First-principles data

At the r²SCAN level, LiAlGe2P4 (I-4) shows a bulk modulus of 72 GPa.